Computed values

Within r2SCAN, TlBS2 [R-3m] is found to have an electron density of states mass of 1.9 m_e, an effective density of conduction states at 300 K of 6.8e+19 per cm³, a distance to the next conduction band of 0.40 eV, a hole mass of 2.4 m_e, a hole density of states mass of 6.8 m_e and an effective density of valence states at 300 K of 4.4e+20 per cm³.
RbCu2MnCl8 [P-1] was studied in r²SCAN+U+rVV10, where its electron density of states mass equals 5.7 m_e, its effective density of conduction states at 300 K equals 3.4e+20 per cm³, its distance to the next conduction band of its spin equals 0.10 eV, its hole mass equals 4.0 m_e, its hole density of states mass equals 6.5 m_e and its effective density of valence states at 300 K equals 4.2e+20 per cm³.
K2TlRhCl6 [R-3] was studied in r²SCAN+rVV10, where its electron density of states mass equals 4.7 m_e, its effective density of conduction states at 300 K equals 2.5e+20 per cm³, its distance to the next conduction band equals 0.00 eV, its hole mass equals 3.8 m_e, its hole density of states mass equals 8.3 m_e and its effective density of valence states at 300 K equals 6e+20 per cm³.
Within r2SCAN, AcBeH5 [R-3c] is found to have an electron density of states mass of 3.9 m_e, an effective density of conduction states at 300 K of 2e+20 per cm³, a distance to the next conduction band of 0.00 eV, a hole mass of 0.68 m_e, a hole density of states mass of 1.5 m_e and an effective density of valence states at 300 K of 4.7e+19 per cm³.
Ca3BN3 [P4/mmm] was studied in r2SCAN, where its electron density of states mass equals 0.42 m_e, its effective density of conduction states at 300 K equals 6.7e+18 per cm³, its distance to the next conduction band equals 0.80 eV, its hole mass equals 0.83 m_e, its hole density of states mass equals 2.9 m_e and its effective density of valence states at 300 K equals 1.2e+20 per cm³.
Within r2SCAN, KCmMo2O8 [I-4] is found to have an electron density of states mass of 2.7 m_e, an effective density of conduction states at 300 K of 1.1e+20 per cm³, a distance to the next conduction band of its spin of 0.17 eV, a hole mass of 17 m_e, a hole density of states mass of 14 m_e and an effective density of valence states at 300 K of 1.4e+21 per cm³.
C12H12Cl2N2Zn [P21/m] was studied in r²SCAN+rVV10, where its electron density of states mass equals 11 m_e, its effective density of conduction states at 300 K equals 9.1e+20 per cm³, its distance to the next conduction band equals 0.00 eV, its hole mass equals 3.6 m_e, its hole density of states mass equals 4.6 m_e and its effective density of valence states at 300 K equals 2.5e+20 per cm³.
Within r2SCAN, TiPdPb [F-43m] is found to have an electron density of states mass of 2.3 m_e, an effective density of conduction states at 300 K of 8.7e+19 per cm³, a distance to the next conduction band of 0.33 eV, a hole mass of 1.2 m_e, a hole density of states mass of 3.4 m_e and an effective density of valence states at 300 K of 1.6e+20 per cm³.
Y3Ag3ZrSe8 [R-3m] was studied in r²SCAN+rVV10, where its electron density of states mass equals 2.0 m_e, its effective density of conduction states at 300 K equals 6.8e+19 per cm³, its distance to the next conduction band equals 0.00 eV, its hole mass equals 0.59 m_e, its hole density of states mass equals 3.7 m_e and its effective density of valence states at 300 K equals 1.8e+20 per cm³.
Fr2KPuBr6 [Fm-3m] was studied in r²SCAN+rVV10, where its electron density of states mass equals 17 m_e, its effective density of conduction states at 300 K equals 1.7e+21 per cm³, its distance to the next conduction band of its spin equals 0.00 eV, its distance to the conduction bottom of the other spin equals 1.67 eV, its hole density of states mass equals 21 m_e and its effective density of valence states at 300 K equals 2.3e+21 per cm³.
Ce3WO6Cl3 [P6_3/m] was studied in r²SCAN+U, where its electron density of states mass equals 6.7 m_e, its effective density of conduction states at 300 K equals 4.3e+20 per cm³, its distance to the next conduction band of its spin equals 0.00 eV, its distance to the conduction bottom of the other spin equals 0.04 eV, its hole density of states mass equals 34 m_e and its effective density of valence states at 300 K equals 4.9e+21 per cm³.
Ag2Ni3(HPO4)(PO4)2 [Ima2] was studied in r²SCAN+U, where its electron density of states mass equals 0.53 m_e, its effective density of conduction states at 300 K equals 9.8e+18 per cm³, its distance to the next conduction band of its spin equals 0.38 eV, its hole mass equals 2.8 m_e, its hole density of states mass equals 4.1 m_e and its effective density of valence states at 300 K equals 2.1e+20 per cm³.